With PBE+SOC, we obtain for SnGe<sub>2</sub> (P3m1) a theoretical E<sub>g</sub> of 0.0 eV.
Calculations on GeSi<sub>5</sub> (C2/m) (-4.5% uniaxial strain along [010], other dimensions held) with r2SCAN0 yield a theoretical E<sub>g</sub> of 1.2 eV.